Computed values

Formula; Symmetry; Case; Functional; Remark; Result
α-Al2O3; R-3c; Ga on Al's site next to N on O's site, in its lowest form at each charge; hybrid DFT (HSE06); "the spin is unsure; not checked against measurements"; "V_rel (q = +1, E_F = VBM) 6.4 Å³; relaxation volume at charge +1, Fermi level at the bottom of the conduction band 14.6 Å³; strain derivative of the defect formation energy, dE_f/dε, for biaxial tension in the (001) plane, q = +1, E_F at the VBM -152 meV/%; lowest slope of formation energy vs. tensile strain among defect orientations, uniaxial stress along [100], charge +1, Fermi level at the valence band maximum -82 meV/%; upper limit over orientations of the formation energy vs. tensile strain slope, uniaxial stress along [100], charge +1, Fermi energy at the valence band edge -26 meV/%"
m-ZrO2; -; N_O-La_Zr, most stable geometry for each charge state; hybrid DFT (HSE06); not checked against measurements; "V_rel (q = +3, E_F = VBM) 20.0 Å³; relaxation volume at charge +3, Fermi level at the bottom of the conduction band 18.3 Å³"